Computed values

r2SCAN meta-GGA predicts that a (001)-oriented Au3Ag2In surface (space group P2/m, monoclinic) (d_slab = 19.2 Å) has a work function of 4.4 eV.
SCAN+rVV10 gives NbGa5Se9 (space group P1) (middle pair) a net spin moment of the cell of 4 μB and a largest spin moment on one atom of 1.340 μB.
SG4 gives a (001)-oriented Nb4O5 surface (space group P42/nmc, tetragonal) (d_slab = 7.2 Å) a work function of 3.9 eV.
r2SCAN meta-GGA gives a (11-20)-oriented Ti3VC2P2 surface (space group P3m1, trigonal) (d_slab = 4.7 Å) a density of states within about 0.2 eV of the Fermi level of 0.478 states/eV per atom.
rVV10 predicts that V2CdBr6 (space group C2/m, monoclinic) (remark: not the ground state) has a formation energy of -1.1 eV per atom.
HSE12 gives PdTl2BrCl5 (space group I4mm) (remark: doubtful: it includes the strain energy of another functional's geometry) an energy of mixing from PdTl2Cl6 and PdTl2Br6 in the Fm-3m structure of 1.525 meV/atom.
PBEsol+DMFT predicts that an Ag dopant on a Nb site (Ag_Nb) in L12 NbRu3 (1/8 substitution) has a largest lasting moment of a d shell in the paramagnet of 0.172 μB and a largest instantaneous moment of a d shell of 1.706 μB.
r²SCAN-L predicts that YNi2Ga (space group R-3m, rhombohedral) (remark: doubtful: it includes the strain energy of another functional's geometry) has a formation energy of -0.5 eV per atom.